DFT results

formula & symmetry & system & method & result \\
\hline
Al4 As3 In3 P4 & R3m, No. 160 & - & HSE06 & theoretical smallest valence-to-conduction band gap at the same k-point 1.499 eV \\
CaN2Ti & I-42d & at the lattice parameters of CaSnN2 & DD-RSH-CAM & theoretical smallest valence-to-conduction band gap at the same k-point 4.069 eV \\
Ir1 Mn1 Ta1 Ti1 & F$\bar{4}$3m, No. 216 & - & MACE-MPA-0 (machine-learned potential) & bulk modulus B 212 GPa \\
Al1 Co1 Ni1 Ti1 & F$\bar{4}$3m, No. 216 & - & PET-OMat-S (machine-learned potential) & arithmetic mean of the Voigt and Reuss shear moduli 59.74 GPa; E$_{Hill}$ 159.9 GPa; elastic tensor component C$_{11}$ 200.7 GPa; elastic tensor component C$_{12}$ 147.3 GPa; elastic tensor component C$_{44}$ 101.6 GPa; Hill-averaged Poisson ratio 0.339 \\